Calculated properties

Within DFT (PBEsol), Pb at the Sn position (PbSn) in IrNb6Sn (space group Pm-3) (1 in 4) is found to have an energy of substitution of 1.25 eV.